Formula	Space group	Case	Method	Remark	Result
theta-Al2O3	C2/m, monoclinic	H interstitial (H_i), charge 0, spin 1/2, about Cs symmetry, nucleus: O with 4 Al at 1.82 to 2.00 Å, 2.25 Å from the atom with the most spin, mean of 2 alike	hybrid DFT (HSE06)	this charge is never the stable one	isotropic ¹⁷O hyperfine coupling a -22.6 MHz; axial ¹⁷O hyperfine coupling b (A∥ = a + 2b) -4.97 MHz; quadrupole coupling eQVzz/h of ¹⁷O -0.90 MHz; field-gradient asymmetry η 0.13; net spin on the atom (in its Voronoi cell) 0.028 electrons; net s spin on the atom (in its PAW sphere) 0.003 electrons
InGaZnO4 with an amorphous structure	-	In atom (neighbours O at 2.09, 2.10, 2.11, 2.11 and 2.18 Å; nearest metal In at 3.05 Å; 2.42 Å from the defect) at an O vacancy (charge +2; the missing O was bonded to 2 In, 1 Ga and 1 Zn; nearest metals Ga at 2.2 Å, Zn at 2.4 Å, In at 2.4 Å, In at 3.0 Å and Zn at 3.4 Å)	LAK on r²SCAN geometries	such values missed their lab check, which had only other elements; a learned potential made the glass	quadrupole coupling C_Q of ¹¹⁵In 139 MHz; field-gradient asymmetry η 0.60
the gas-phase dissociative ionization e⁻ + OsF → Os⁺ + F + 2 e⁻	-	-	PBE0-D3(BJ)//ωB97X-D3(BJ)	not checked against measurements; includes a large, rough spin-orbit shift	thermochemical threshold energy at 0 K 12.62 eV
Sr-doped, O-deficient tetragonal HfO2 (P42/nmc) with Sr on 3.12% of cation sites and compensating vacancies on 1.56% of O sites	-	in-plane lattice fixed to the polar phase's (001) plane at -2% biaxial strain, most stable orientation of this phase, one Hf31SrO63 special quasirandom structure	DFT-PBEsol	not checked against measurements; the tetragonal cell is distorted, and is tetragonal only on average	shortest edge of the pseudocubic cell 4.922 Å; middle edge of the pseudocubic cell 5.135 Å; longest edge of the pseudocubic cell 5.146 Å
amorphous Si3N4 with 4.3×10¹⁴ cm⁻² NH2 and 4.3×10¹⁴ cm⁻² NH	-	reaction N-H* + Hf(MeCp)2Me2 → N-Hf(MeCp)2Me* + CH4 (Hf(MeCp)2Me2 = dimethylbis(methylcyclopentadienyl)hafnium) at a full inhibitor layer of acetylacetone (enol) (bound by Hacac + NH2* → C5H7O2* + NH3; 3.4 per nm²), less one molecule per cell,, 10 Pa gas pressure, 1.16 nm² cell	transition-state theory on optB88-vdW//r²SCAN+rVV10	not checked against measurements; a spectator ligand has slipped on or left its metal; its edge-sharing tetrahedra may be unusually reactive; one patch of a glass that a learned potential made; the slab has a lower form; with estimated vibrations	log10 of the net rate per site in s⁻¹, ignoring competing reactions (150 °C) -19.1; log10 of the net rate per site in s⁻¹, ignoring competing reactions (250 °C) -16.1; log10 of the net rate per site in s⁻¹, ignoring competing reactions (350 °C) -14.0
gaseous CH3SiH2Si(CH3)2CH3	-	-	ωB97X-D3(BJ)	-	dipole moment 1.00 D
CH3NCNCH3 adsorbed on the (111) facet of CoSi2 with Si as the terminating layer	-	-	optB88-vdW//rev-vdW-DF2	the same calculation in rev-vdW-DF2 missed its lab check on binding energies	harmonic free energy of adsorption at 10 Pa (200 °C) -0.93 eV; harmonic free energy of adsorption at 10 Pa (300 °C) -0.63 eV; harmonic free energy of adsorption at 10 Pa (400 °C) -0.34 eV
transition state for diffusion of O into the ferromagnetic Co(0001) surface	-	O coverage 2.1 atoms/nm², between the most stable surface site and the most stable subsurface site up to 2.15 Å deep	rev-vdW-DF2	-	height of O above the clean surface's top atoms -0.29 Å; distance from O to the nearest Co 1.78 Å; Bader charge of O -1.02 e; change in the slab's magnetic moment -0.4 μB
Al adatom on Al-terminated θ-CuAl2(110)	-	top atoms rearranged into the most stable geometry found in the bulk-terminated surface cell	DFT-PBEsol	not checked against measurements	effective formation energy (against the bulk, stoichiometric crystal at 300 °C) 0.37 eV
bulk HfO2	P21/c	etch reaction HfO2(s) + 4 CH3COOH(g) → Hf(CH3COO)4(g) + 2 H2O(g)	HSE06-D3(BJ)//r²SCAN+rVV10	only r2SCAN+rVV10 has a lab check's verdict	overall reaction energy per atom removed 0.61 eV
Ba-doped, O-deficient tetragonal Hf0.5Zr0.5O2 (P42/nmc) with Ba on 3.12% of cation sites and compensating vacancies on 1.56% of O sites	-	in-plane lattice fixed to the polar phase's (001) plane at -2% biaxial strain, most stable orientation of this phase, one Zr16Hf15BaO63 special quasirandom structure	DFT (LDA)	the same calculation in r2SCAN+rVV10 missed its lab check; the tetragonal cell is distorted, and is tetragonal only on average	mean static permittivity (at fixed strain) 31.1; static permittivity normal to the film (at fixed strain, with its fourfold axis along the film's normal) 27.2; lowest principal static permittivity (at fixed strain) 25.9; middle principal static permittivity (at fixed strain) 30.7; highest principal static permittivity (at fixed strain) 36.5
α-cristobalite SiO2(101) with 4.9 single silanols per nm²	-	reaction O-TaCl4* + NH3 → O-TaCl3(NH2)* + HCl (co-reactant's ligand exchange; following O-H* + TaCl5 → O-TaCl4* + HCl; the grafted Ta is bonded to one O and one OH of the surface), 1.63 nm² cell	RPBE//r²SCAN+rVV10	not checked against measurements	adsorption energy before reaction (negative if bound) -1.17 eV; reaction energy (from the separated reactants to the separated products) 0.06 eV; reaction energy (from the separated reactants to the separated products, at the best site found) 0.38 eV; reaction energy (from the separated reactants to the adsorbed products, before desorption) 0.28 eV; desorption energy of the gaseous product -0.22 eV
gas-phase dissociative ionization e⁻ + AsHPh → AsH⁺ + Ph + 2 e⁻	-	-	r²SCAN-D4//ωB97X-D3(BJ)	not checked against measurements	thermochemical threshold energy at 0 K 12.76 eV
amorphous oxide with a metal composition of In:Ga:Zn = 4:1:1	-	random atom, pristine	r²SCAN ΔSCF	not checked against measurements; a learned potential made the glass	core-level O 1s binding-energy shift (relative to its element's mean in the defect-free film, mean over the 3 sites where it's bonded to 3 In) -0.28 eV; core-level O 1s binding-energy shift (relative to its element's mean in the defect-free film, mean over the 8 sites where it's bonded to 3 In and 1 Zn) -0.07 eV; core-level O 1s binding-energy shift (relative to its element's mean in the defect-free film, mean over the 3 sites where it's bonded to 4 In) -0.20 eV; core-level Zn 2p binding-energy shift (relative to its element's mean in the defect-free film, mean over 8 sites) -0.03 eV; core-level Zn 2p binding-energy shift (relative to its element's mean in the defect-free film, lowest of 8 sites) -0.34 eV; core-level Zn 2p binding-energy shift (relative to its element's mean in the defect-free film, highest of 8 sites) 0.29 eV
bare ruthenium (10-10) facet	-	etch step CCl4(g) → CCl (on 3 Ru) + 3 Cl (each on 2 Ru) (CCl4 breaking its C-Cl bond), in-plane supercell area: 0.92 nm2	r²SCAN+rVV10	not checked against measurements; its electronic state is in doubt; r2SCAN+rVV10's magnetism here may be an artefact	reaction energy (from the separated reactants to the product) -8.61 eV
Cl at the coincidence interface of Mo(001) with TiN(001)	-	one solute atom per 0.79 nm², matched at 8:9 surface cells, rotated by 45°, TiN strained by -0.7% and -0.7%	DFT-PBEsol	the same calculation in r2SCAN missed its lab check; an idealized interface, with no sites tried inside the TiN	Rice-Wang change in the work of separation per solute atom (negative if embrittling) (solute on the Mo fracture surface) -3.36 eV
acetylacetonate transfer from adsorbed Al(CH3CH(CH2)CH3)(acac) to the Al/Co-terminated CoAl(110) surface leaving adsorbed Al(CH3CH(CH2)CH3)	-	acac: acetylacetonate	harmonic transition-state theory on rev-vdW-DF2	this method missed its lab check on barriers; the saddle has no imaginary mode on a rigid slab; DFT didn't follow the whole path	log10 of the backward rate constant in s⁻¹ (300 °C, per site at unit coverages) 10.5
*CH2C(O)CHC(C)O + *O → *CHC(O)CHC(C)O + *OH on Mo(111)	-	-	harmonic transition-state theory on optB88-vdW//rev-vdW-DF2	the same calculation in rev-vdW-DF2 missed its lab check on barriers	log10 of the forward rate constant in s⁻¹ (200 °C, per site at unit coverages) -1.2; log10 of the forward rate constant in s⁻¹ (300 °C, per site at unit coverages) 1.3; log10 of the forward rate constant in s⁻¹ (400 °C, per site at unit coverages) 3.1; log10 of the backward rate constant in s⁻¹ (300 °C, per site at unit coverages) 7.0
the second transition state in the aqueous cleavage of the Si-C bond of SiF3-CH3 (a cluster model of a low-k organosilicate) by HF2⁻	-	6 further explicit waters, etchant at 1 mol/L, associative path; at this point: Si-F forms and H transfer	ωB97M-V/SMD//B3LYP-D4	-	Si-C Wiberg bond order (bond to the leaving group) 0.75; intrinsic atomic orbital charge on the central Si 1.92 e; intrinsic atomic orbital charge on the leaving C -0.94 e; Si-F Wiberg bond order (forming bond) 0.15
adsorbed MoH2 on the Mo–Si-terminated t-MoSi2(110) surface (t = tetragonal)	-	-	optB88-vdW//rev-vdW-DF2	the same calculation in rev-vdW-DF2 missed its lab check	formation energy (against Mo(s) and H2(g)) 0.31 eV
reaction Rh(Me-amd)(CO)2(g) + 13/2 H2O2(g) → Rh(s) + 4 CO2(g) + 2 HCN(g) + 3 H2(g) + 7 H2O(g)	-	Me-amd: N,N'-dimethylacetamidinate	ωB97M(2) with measured sublimation enthalpies	the same calculation in ωB97M-V missed its lab check	reaction enthalpy at 298 K -19.43 eV
C15 Laves phase TaV2	-	structure optimized with r2SCAN	HSE06 + Boltzmann transport with a constant mean free path	the same calculation in r2SCAN missed its lab check	ordinary weak-field Hall coefficient at 295 K (negative if electron-like) 3.85 ×10⁻¹⁰ m³/C
monoclinic HfO2(001) after amination, with 3.8 bridging NH2 and 3.8 bridging OH per nm²	-	etch step *Hf + *OH + HBr(g) → *Hf-Br + H2O(g) (HBr turning OH into H2O), in-plane supercell area: 1.06 nm2	RPBE//r²SCAN+rVV10	not checked against measurements; other bonds change too; the surface is metastable, as it has a lower form	reaction energy (from the separated reactants to the separated products) 0.49 eV; reaction energy (from the separated reactants to the adsorbed products, before desorption) -0.66 eV; desorption energy of the gaseous product 1.14 eV
B2 HfOs	-	structure optimized with r2SCAN	PBEsol + Boltzmann transport with a constant mean free path	the same calculation in r2SCAN missed its lab check	ordinary weak-field Hall coefficient at 295 K (negative if electron-like) 4.56 ×10⁻¹⁰ m³/C